When C_O near the a-Al₂O₃/a-InGa₃Zn₂O₈ interface (1.8 Å from interface 1 on the amorphous InGa₃Zn₂O₈ side) is calculated with HSE (remark: one site in one model; one charge is only metastable; the glass itself may hold the carrier; includes a wider rearrangement of the stack; an unsure charge correction; its depth differs with its charge; this method missed its lab check), the E(+6/+2) − E_V, with E_V of amorphous InGa₃Zn₂O₈ is 3.46 eV.

We ran TASK on N_O near the a-HfO₂/a-InGa₃Zn₂O₈ interface (interface 1, depth 0.1 Å into a-InGa₃Zn₂O₈, CN(Hf) = 2, CN(In) = 1) (remark: one site in one model; includes a wider rearrangement of the stack; not converged with the cell's size; the same calculation in HSE06 missed its lab check) and found that its E(+5/+4) − E_V, with E_V of amorphous InGa₃Zn₂O₈ is 1.33 eV.